- tetragonal BaCuAgSb2 (I-4m2, no. 119): r2SCAN+rVV10 ρλ figure of merit along the worst transport axis 40.5 ×10⁻¹⁶ Ω m²